Computed values

Formula; Space group; Method; Remark; Optical refractive index; Birefringence magnitude
Nb2MgBa3O9; P-3m1; r²SCAN0; of the electrons alone, at long wavelengths; 2.02; 0.0261